Q: What does r2SCAN+rVV10 give for an I atom (bonded to Ti of the surface; one of 4 alike) of reacted SiI4 (split into Si (on Si and Ti) and 4 × I (on Ti)) on bare C54-TiSi2(001) (coverage 0.64 per nm²) (remark: the thin slab distorts; the surface is metastable, as it has a lower form; other products may be lower)?
A: The adsorbate–surface I–Ti bond length is 2.63 Å and the vertical position with respect to the top non-H surface atom prior to adsorption is 2.7 Å.